Calculated properties

| Crystal | Space group | Case | Method | Remark | Result | lab value |
|---|---|---|---|---|---|---|
| PI3 | R-3 | - | PET-OMAD-S+D3(BJ) (machine-learned potential) | - | compression modulus 22 GPa | - |
| CaMgH4 | P2_1/m, monoclinic | neutral vacancy on the Ca sublattice (VCa), 24-atom supercell, referenced to the pure elements | WC | doubtful: it includes the strain energy of another functional's geometry | energy of formation 3.64 eV | - |
| ordered HfS1.5Se0.5 | Cm, monoclinic | atomically thin sheet, 2L | r2SCAN+rVV10 | - | computed direct band gap 1.128 eV | - |
| GaAlO3 | R32, rhombohedral | neutral F interstitial (F(i)), cell size N_atoms = 40 | GGA-PBEsol | - | net spin magnetisation per cell 1 Bohr magnetons; highest spin moment of any atom 0.236 Bohr magnetons | - |
| Na2SeO4 | Fddd, orthorhombic | - | GGA-PBE | - | heat of formation -1.15 eV/atom | formation enthalpy -1080 kJ/mol, or -1.599 eV/atom (orthorhombic, 298 K) |
| SbSI | Pnma, orthorhombic | - | PBE+D3(BJ) | - | electron effective mass 0.33 mₑ | - |
| ordered Ga0.5Al0.5N | - | (110)-oriented slab, slab thickness ca. 10 Å, Miller indices {100} in the underlying cubic lattice, In substitution at the outermost Al positions | DFT-LDA | - | E_vac − E_F 3.60 eV | - |
| bcc Fe | - | (111) surface plane, 5.6 Å thick film | PBE+rVV10L | doubtful: it includes the strain energy of another functional's geometry | γ_surf 3.18 J/m² | Fe (Im-3m): mean surface energy 1.95 J/m² |
| MoAlB | C2/c, monoclinic | - | r²SCAN | - | DOS within ~0.4 eV of E_F 0.211 states/eV per atom | - |
| SnSi2Ge3 | Cm, monoclinic | Sb on the Ge site (SbGe) (next to 2 Si and 2 Sn), biaxial ε_∥ = +2.4% on (001), doping level 1/15 | GGA-PBEsol | doubtful: it includes the strain energy of another functional's geometry | ΔE_sub 0.56 eV | - |
| ZrGe2Si3N8 | Pm, monoclinic | neutral vacancy on the N sublattice (VN) (site 8 of 8), cell size N_atoms = 42 | r2SCAN+rVV10 | doubtful | net spin magnetisation per cell 1 Bohr magnetons | - |
| TiTa2Co9 | P3m1, trigonal | Ru on the Co site (RuCo) (site 1 of 5), 11.1% Ru-doped | GGA-PBE | - | DOS within ~0.4 eV of E_F 1.273 states/eV per atom; spin polarization ratio near the Fermi energy -10.89 %; net spin magnetisation per cell 1.286 Bohr magnetons; highest spin moment of any atom 1.439 Bohr magnetons | - |
| ordered Hf0.6Zr0.4N | R-3m, rhombohedral | neutral H interstitial (H(i)), cell size N_atoms = 30 | optB88-vdW | - | DOS within ~0.4 eV of E_F 0.297 states/eV per atom | - |
| TiNbRu4Al2 | R-3m, rhombohedral | - | GGA-PBEsol | - | compression modulus 238 GPa | - |
| Ni2SbPS6 | P31m, trigonal | atomically thin sheet, 1-layer | r²SCAN | doubtful: it includes the strain energy of another functional's geometry | heat of formation -0.27 eV/atom | - |
| ScBAs2 | Cm, monoclinic | Sn on the Sc site (SnSc) (12-fold site), substitution level 1/9 | MACE-MPA-0 (machine-learned potential) | - | ΔE_sub 2.64 eV | - |